Calculated properties

When KNbS<sub>3</sub> (space group Amm2, #38) (-3.6% [001] uniaxial strain) is calculated with PET-OMAD-S (machine-learned potential), the strain energy is 3.677 meV/atom and the uniaxial stress (tension positive) is -1.393 GPa.